{"formula": "Li-Co-Zn-In compound Li₄CoZnIn₂", "sg": "R3m", "case": "+0.8% biaxial strain in the (10-10) plane", "xc": "GGA-PBEsol", "mean atomic volume [Å³/atom]": 15.4}